First-principles data

When Sr₈MgIn₂ (space group Immm) is calculated with r²SCAN, the electrons per atom (filled shells, In 5s) is 1.7, the band centre from the Fermi level (filled shells, In 5s) is -5.07 eV, the electrons per atom (filled shells, In 5p) is 3.8 and the band centre from the Fermi level (filled shells, In 5p) is -0.99 eV.

When FeAuSb₄ (space group P2/m) is calculated with r²SCAN, the formation energy is 0.01 eV per atom.